[r2SCAN] rock-salt TaC, nitrogen replacing carbon, substitution level 1/16 (remark: doubtful): substitution energy E_sub = -0.88 eV
[PBEsol] BC8 Ge, aluminum substitutional, substitution level 1/32: substitution energy E_sub = 0.06 eV
[PBEsol] Hg3S2Te (P3m1), manganese replacing mercury (next to 3 S and 1 Te), substitution level 1/12 (remark: doubtful: it includes the strain energy of another functional's geometry): substitution energy E_sub = 0.10 eV
[LDA] GaS (R-3m), indium replacing gallium, substitution level 1/14 (remark: doubtful: it includes the strain energy of another functional's geometry): substitution energy E_sub = 0.36 eV
[r2SCAN+rVV10] AlGa5As6 (P3m1), lead replacing gallium (site 5 of 5), substitution level 1/15 (remark: doubtful: it includes the strain energy of another functional's geometry): substitution energy E_sub = 1.86 eV
[PBEsol] BN (P-6m2), silicon replacing nitrogen (site 2 of 2), substitution level 1/18 (remark: doubtful: it includes the strain energy of another functional's geometry): substitution energy E_sub = 8.17 eV
[PET-OMat-S (machine-learned potential)] alpha-SnS (Pnma), P substituting for S, under +2.4% of biaxial strain in the (100) plane, 1 in 16 (remark: doubtful: it includes the strain energy of another functional's geometry): substitution energy E_sub = 1.45 eV
[PBE] ordered Ba0.75Sr0.25S (Pm-3m), rubidium replacing strontium, substitution level 1/4 (remark: doubtful): substitution energy E_sub = 3.02 eV
[MACE-MPA-0 (machine-learned potential)] NbKO3 (P4mm), barium replacing potassium, substitution level 1/8: substitution energy E_sub = -2.53 eV
[PBEsol] ordered AlAs0.5P0.5 (P-4m2), tin replacing phosphorus, substitution level 1/8: substitution energy E_sub = 2.65 eV
[SevenNet-0 (machine-learned potential)] beta-Si3N4 (P63/m), C substituting for N (site 1 of 2), 1 in 16: substitution energy E_sub = 3.63 eV
[PET-OMat-S (machine-learned potential)] CuBrI (P-4m2), selenium replacing bromine, substitution level 1/8 (remark: doubtful: it includes the strain energy of another functional's geometry): substitution energy E_sub = 1.33 eV
[PBEsol] Ti8CN3 (Cmmm), oxygen replacing nitrogen (site 2 of 2), substitution level 1/6: substitution energy E_sub = -1.52 eV
[PBEsol] TiThB4 (Cmmm), lanthanum replacing thorium, substitution level 1/4: substitution energy E_sub = 0.97 eV
[PBE] Hf3As2S3 (P-62m), silicon replacing arsenic, substitution level 1/6: substitution energy E_sub = 1.29 eV
[r2SCAN+rVV10] ordered Sc0.75In0.25N (P4/mmm), carbon replacing nitrogen (next to 1 In and 5 Sc), substitution level 1/16: substitution energy E_sub = 4.07 eV
[PBE] SiC (P3m1), antimony replacing silicon (site 3 of 5), substitution level 1/20: substitution energy E_sub = 4.40 eV
[PBE] delta′-NbN (P63/mmc), Ta substituting for Nb, 1 in 18: substitution energy E_sub = 0.13 eV
[PBE+D3(BJ)] Bi3Te2Se (P3m1), bromine replacing selenium (site 1 of 2), substitution level 1/6 (remark: doubtful): substitution energy E_sub = -0.01 eV
[SevenNet-l3i5 (machine-learned potential)] α-LaS2, antimony replacing sulfur (next to 5 La), substitution level 1/16: substitution energy E_sub = 3.35 eV
[r2SCAN] AlGaPSb (R3m), germanium replacing phosphorus, substitution level 1/7 (remark: doubtful: it includes the strain energy of another functional's geometry): substitution energy E_sub = 1.05 eV
[r2SCAN] ordered Sn0.25Si0.25Ge0.5 (I-42d), arsenic replacing germanium, substitution level 1/16 (remark: doubtful): substitution energy E_sub = 0.42 eV
[LDA] TaSiC2 (P63mc), aluminum replacing silicon, substitution level 1/8 (remark: doubtful: it includes the strain energy of another functional's geometry): substitution energy E_sub = -0.21 eV
[PBE] Ge2BiSb3Te8 (P1), gallium replacing germanium (site 2 of 2), substitution level 1/4: substitution energy E_sub = -0.30 eV